Simulation summary

Formula & Symmetry & System & Functional & Mean electron mass [m_e] \\
\hline
calcium carbonate & No. 62 & +1.6% biaxial strain in the (001) plane & PBE+D3 & 1.34 \\